Computed values

Q: What does HSE06 on r2SCAN geometries give for an In atom (neighbours O at 2.12, 2.14, 2.16, 2.19, 2.27 and 2.34 Å; nearest metal Zn at 2.89 Å; 4.63 Å from the defect) at an O vacancy holding one H (charge 0; as H on metal; the missing O was bonded to 1 In, 1 Ga and 1 Zn; nearest metals Zn at 1.7 Å, In at 2.1 Å, Ga at 2.5 Å, Zn at 3.2 Å and Zn at 3.5 Å) in amorphous InGaZnO4 (cooled at 270 K/ps) (remark: a learned potential made the glass; this form is never the stable one in HSE06)?
A: The net s spin on the atom (in its PAW sphere) is 0.002 electrons, the net p spin on the atom (in its PAW sphere) is 0.000 electrons and the net d spin on the atom (in its PAW sphere) is 0.000 electrons.